Simulation summary

Task: estimate the r2SCAN with HSE06 band edges result for a praseodymium substitutional on thorium in ThRb₂F₆ in P6̄2m, No. 189 (remark: further charges may be stable; 4f levels left out).
Answer: charge-state transition level (-/0) referenced to the VBM 2.71 eV and charge-state transition level (-/0) under the CBM 6.02 eV

Task: estimate the HSE06 hybrid DFT result for an oxygen vacancy in benitoite-type BaSi₄O₉ (site 12l at 0.11 0.44 0.11) (remark: further charges may be stable).
Answer: charge-state transition level (+/2+) referenced to the VBM 2.08 eV, charge-state transition level (+/2+) under the CBM 4.11 eV, charge-state transition level (0/+) referenced to the VBM 3.00 eV and charge-state transition level (0/+) under the CBM 3.19 eV

Task: estimate the HSE06 hybrid DFT result for interstitial O in HfTiO4 in P2/c.
Answer: charge-state transition level (0/2+) referenced to the VBM 0.97 eV, charge-state transition level (0/2+) under the CBM 3.86 eV, charge-state transition level (2-/0) referenced to the VBM 2.31 eV and charge-state transition level (2-/0) under the CBM 2.52 eV

Q: What does r2SCAN+rVV10 with HSE06 band edges give for a fluorine substitutional on tellurium in SnPbTe₂ in R3m, No. 160 (site 3a at 0 0 0.77)?
A: The charge-state transition level (-/+) referenced to the VBM is 0.31 eV and the charge-state transition level (-/+) under the CBM is 0.22 eV.

Task: estimate the r2SCAN with HSE06 band edges result for N on O's site in Bi14Mo5O36 in C2 (site 4c at 0.2 0.75 0.96).
Answer: charge-state transition level (2+/3+) referenced to the VBM 0.99 eV and charge-state transition level (2+/3+) under the CBM 2.65 eV

Q: What does r2SCAN+rVV10 with HSE06 band edges give for an indium vacancy in In₄AsP₃ in P4̄3m, No. 215?
A: The charge-state transition level (+/3+) referenced to the VBM is 0.12 eV, the charge-state transition level (+/3+) under the CBM is 1.02 eV, the charge-state transition level (3-/2-) referenced to the VBM is 0.86 eV and the charge-state transition level (3-/2-) under the CBM is 0.28 eV.

Task: estimate the r2SCAN+rVV10 with HSE06 band edges result for an antimony vacancy in SbAs₃Se₆ in P2₁/m, No. 11.
Answer: charge-state transition level (3-/+) referenced to the VBM 0.27 eV and charge-state transition level (3-/+) under the CBM 0.67 eV

Q: What does PBE0 give for the complex formed by a phosphorus substitutional on silicon and an oxygen vacancy in quartz (SiO₂) in P3₂21, No. 154 (remark: P_Si–v_O(+3) may not be converged; the host may rearrange around P_Si–v_O(+2))?
A: The charge-state transition level (2+/3+) referenced to the VBM is 1.37 eV.

Task: estimate the r2SCAN with HSE06 band edges result for a tin vacancy in Sn₂BeMgP₄ in I4̄, No. 82 (site 2d at 0 0.5 0.75) (remark: further charges may be stable).
Answer: charge-state transition level (+/2+) referenced to the VBM 0.15 eV, charge-state transition level (+/2+) under the CBM 1.73 eV, charge-state transition level (0/+) referenced to the VBM 0.23 eV and charge-state transition level (0/+) under the CBM 1.65 eV

Q: What does HSE06 hybrid DFT give for an aluminum vacancy in AlIn₃P₄ in P4̄3m, No. 215?
A: The charge-state transition level (+/3+) referenced to the VBM is 0.51 eV, the charge-state transition level (+/3+) under the CBM is 1.50 eV, the charge-state transition level (3-/+) referenced to the VBM is 1.28 eV and the charge-state transition level (3-/+) under the CBM is 0.72 eV.

Q: What does HSE06 hybrid DFT give for a vanadium substitutional on zinc in ZnCaOS in P6₃mc, No. 186?
A: The charge-state transition level (+/2+) referenced to the VBM is 0.48 eV, the charge-state transition level (+/2+) under the CBM is 3.56 eV, the charge-state transition level (0/+) referenced to the VBM is 2.58 eV and the charge-state transition level (0/+) under the CBM is 1.46 eV.

Q: What does r2SCAN meta-GGA give for the complex formed by an oxygen vacancy and an yttrium vacancy in C-type Y₂O₃ (remark: the host may rearrange around v_O–v_Y(+2))?
A: The charge-state transition level (-/2+) referenced to the VBM is 0.56 eV.

Q: What does DD-RSH-CAM give for an iodine vacancy in ThNI in P4/nmm, No. 129 (remark: further charges may be stable)?
A: The charge-state transition level (0/+) referenced to the VBM is 3.28 eV, the charge-state transition level (0/+) under the CBM is 1.01 eV, the charge-state transition level (-/0) referenced to the VBM is 3.90 eV and the charge-state transition level (-/0) under the CBM is 0.40 eV.

Task: estimate the HSE06 hybrid DFT result for a copper vacancy in CuYCaTeSe₂ in Cmcm, No. 63.
Answer: charge-state transition level (-/0) referenced to the VBM 0.03 eV and charge-state transition level (-/0) under the CBM 1.44 eV

Task: estimate the r2SCAN with HSE06 band edges result for F on O's site in Hf7ZrO16 in P-1 (site 2i at 0.24 0.95 0.36) (remark: further charges may be stable).
Answer: charge-state transition level (0/+) referenced to the VBM 4.83 eV and charge-state transition level (0/+) under the CBM 0.76 eV

Q: What does HSE06 hybrid DFT give for a scandium vacancy in orthorhombic perovskite ScYO₃?
A: The charge-state transition level (3-/+) referenced to the VBM is 1.39 eV and the charge-state transition level (3-/+) under the CBM is 4.94 eV.

Q: What does HSE06 hybrid DFT give for a nitrogen substitutional on oxygen in C₁₆H₁₃ClO₂S in P1̄, No. 2 (site 2i at 0.16 0.33 0.49)?
A: The charge-state transition level (-/0) referenced to the VBM is 1.46 eV and the charge-state transition level (-/0) under the CBM is 2.02 eV.

Task: estimate the r2SCAN meta-GGA result for the complex formed by a fluorine substitutional on oxygen and interstitial hydrogen in HfO₂ in Pca2₁, No. 29.
Answer: charge-state transition level (0/2+) referenced to the VBM 2.99 eV and charge-state transition level (2-/0) referenced to the VBM 4.52 eV

Q: What does HSE06 hybrid DFT give for Cu vacancy in CuSi2P3 in Cc?
A: The charge-state transition level (-/0) referenced to the VBM is 0.05 eV and the charge-state transition level (-/0) under the CBM is 0.93 eV.

Task: estimate the r2SCAN with HSE06 band edges result for a lithium substitutional on beryllium in Be₂Ge₂AsP₃ in C2, No. 5.
Answer: charge-state transition level (-/0) referenced to the VBM 0.04 eV and charge-state transition level (-/0) under the CBM 1.45 eV

Q: What does r2SCAN with HSE06 band edges give for a native praseodymium interstitial in Pr₂(HPO₃)₃·H₂O in P2₁/c, No. 14 (remark: 4f levels left out)?
A: The charge-state transition level (2+/3+) referenced to the VBM is 4.11 eV, the charge-state transition level (2+/3+) under the CBM is 3.32 eV, the charge-state transition level (+/2+) referenced to the VBM is 5.08 eV, the charge-state transition level (+/2+) under the CBM is 2.34 eV, the charge-state transition level (0/+) referenced to the VBM is 5.12 eV and the charge-state transition level (0/+) under the CBM is 2.31 eV.

Task: estimate the DD-RSH-CAM result for an oxygen vacancy in AuAsOS in P2₁, No. 4 (site 2a at 0.08 -0.08 0.47) (remark: further charges may be stable).
Answer: charge-state transition level (+/2+) referenced to the VBM 0.70 eV, charge-state transition level (+/2+) under the CBM 2.86 eV, charge-state transition level (0/+) referenced to the VBM 0.93 eV and charge-state transition level (0/+) under the CBM 2.63 eV

Q: What does r2SCAN+rVV10 with HSE06 band edges give for a selenium substitutional on arsenic in MgSr₂As₂ in Cmc2₁, No. 36 (site 4a at 0 0.44 0.8) (remark: further charges may be stable)?
A: The charge-state transition level (0/+) referenced to the VBM is 1.82 eV and the charge-state transition level (0/+) under the CBM is 0.03 eV.

Task: estimate the HSE06 hybrid DFT result for a fluorine substitutional on tellurium in AlCuTeSe in Cc, No. 9.
Answer: charge-state transition level (-/+) referenced to the VBM 1.38 eV and charge-state transition level (-/+) under the CBM 0.78 eV